We ran r²SCAN molecular dynamics on the recoil ejection of HfCl from the surface of initially bare amorphous HfO2, with O replaced by 2 Cl at 0.8 per nm² (single trajectory, E_recoil = 20.46 eV, HfCl with its bridging ligands kicked collectively along the outward normal, 5 Hf–O + 1 Cl–Hf bonds to the surface, Hf depth 1.50 Å below the top atom, cell area 1.19 nm², 0 K, leaving fragment = kicked atoms + ligands still attached − any lost) (remark: a learned potential made the glass) and found that its inward force on the departing fragment at 110.76 fs is 0.96 eV/Å, its inward force on the departing fragment at 137.45 fs is 0.27 eV/Å, its inward force on the departing fragment at 163.75 fs is 1.86 eV/Å, its inward force on the departing fragment at 194.62 fs is 3.62 eV/Å, its inward force on the departing fragment at 231.51 fs is 2.13 eV/Å and its inward force on the departing fragment at 273.51 fs is 2.95 eV/Å.